formula; space group; case; theory; result
LuGaSe2; Pm; -; HISS; computed direct band gap 0.920 eV
ordered In0.5Al0.5Sb; P-4m2; +0.8% (001) biaxial strain; DFT-PBEsol; computed direct band gap 0.425 eV
SrSe3; P-42_1m; -; GW (G0W0 from HSE06); computed direct band gap 2.604 eV
SrPtO3; Imma; +2% (100) biaxial strain; DFT-HSE06; "computed direct band gap 1.470 eV; strain energy 10.39 meV atom⁻¹; average in-plane stress (σ_xx + σ_yy)/2 (tensile > 0) 6.584 GPa"